| formula | space group | case | functional | remark | result |
|---|---|---|---|---|---|
| Fe11Ni2Co2Pt | P4/mmm | middle pair | PET-OMat-S (machine-learned potential) | - | energy of the pair relative to the two isolated defects 0.043 eV |
| SrCaSi4 | I-4m2 | (100) surface, 8.6 Å film | r2SCAN+SOC | doubtful: it includes the strain energy of another functional's geometry | surface formation energy 0.8 J m-2 |